First-principles data

r2SCAN+rVV10 shifted to the HSE06 gap predicts that CsAgYBr5 (C2/c) has a refractive index at long wavelengths of 1.82, an electronic permittivity of 3.31, a refractive index at 589 nm of 1.86, a birefringence at long wavelengths of 0.032, a birefringence at 589 nm of 0.037 and a Abbe number of 26.
r²SCAN predicts that RhPdP (Pnma) has an elastic constant (C11) of 208 GPa, an elastic constant (C12) of 138 GPa, an elastic constant (C13) of 182 GPa, an elastic constant (C22) of 239 GPa, an elastic constant (C23) of 177 GPa and an elastic constant (C33) of 352 GPa.